r2SCAN+rVV10 run on rhombohedral lithium tantalum tungsten oxide LiTaWO₆ (R3) finished: calculated VBM–CBM gap = 3.47 eV
r2SCAN+rVV10 run on monoclinic Zn₂P₂S₆ (zinc phosphorus trisulfide) (C2/m) finished: calculated VBM–CBM gap = 2.51 eV; vs lab value: optical gap = 3.4 eV